Computed values

SevenNet-l3i5 (machine-learned potential) run on Al2AsSb (P-4m2) finished: lowest optical phonon at the zone centre (negative if imaginary) = 83.12 cm⁻¹
MACE-MPA-0 (machine-learned potential) run on ordered HTa₀.₅Nb₀.₅O₃ (R3) finished: lowest optical phonon at the zone centre (negative if imaginary) = -1339 cm⁻¹
LDA run on magnesium beryllium phosphide MgBe₂P₂ (P3̄m1), -2.4% strain along the [112̄0] axis, no transverse cell relaxation finished: lowest optical phonon at the zone centre (negative if imaginary) = 164.2 cm⁻¹, mean electronic relative permittivity = 9.716, long-wavelength refractive index (mean over directions) = 3.117
PBE+D3(BJ) run on SnO₂ (tin dioxide) (P6₃mc) finished: lowest optical phonon at the zone centre (negative if imaginary) = 44.93 cm⁻¹, mean electronic relative permittivity = 4.222, long-wavelength refractive index (mean over directions) = 2.055; vs experiment: SnO2 (P42/mnm): refractive index 1.997 (at 589 nm); SnO2 (rutile, P42/mnm): electronic permittivity 3.9